Computed values

At the DD-r²SCAN level, Sc on Al's site next to Zr on Al's site in wurtzite AlN (P63mc) (in its lowest form at each charge) (remark: not checked against measurements) shows a lowest eigenvalue of the elastic dipole tensor in charge state 0 (positive for lattice expansion) of 20.6 eV, an intermediate principal elastic dipole component, charge 0 (sign convention: positive = expansive) of 23.7 eV and an elastic dipole tensor, max. principal value (q = 0, > 0 for expansion) of 27.9 eV.
According to HISS, N_O with added F near the a-HfO2/a-In2O3 interface (0.6 Å into the amorphous In2O3 from interface 1) (remark: one site in one model; its depth differs with its charge; not checked against measurements) has an energy released on binding a free F atom, with the defect in charge state -1 both before and after of 3.74 eV and a detachment energy of fluorine as a free atom when the Fermi level lies at the conduction band edge of amorphous In2O3 of 3.74 eV.
According to HISS, interstitial H in amorphous In-Ga-Sn oxide (In:Ga:Sn = 1:1:1) (mean over sites) (remark: a learned potential made the glass; not checked against measurements) has a (+1/-1) transition level below the conduction band minimum (only hydride configurations counted for charge -1) of -0.85 eV.
According to DFT (r2SCAN), diffusion of the interstitial H along the coincidence interface of Al-terminated θ-CuAl2(001) with Ta-terminated WC-type TaN(0001) (matched at 3:15 surface cells, rotated by 15°, TaN strained by 0.1% and -3.7%) (remark: this method missed its lab check; an idealized interface) has a migration energy barrier in the [010] direction of 0.67 eV, a migration energy barrier in the [-100] direction of 0.67 eV, a migration barrier along the easiest direction, referenced to bulk of 0.57 eV and a migration barrier in the easiest direction minus the bulk's, plus the segregation energy of 0.22 eV.